Computed values

RuIr3 (space group P6_3/mmc), chromium at the ruthenium position, site fraction 1/6 by PBEsol → ΔE_sub -0.9 eV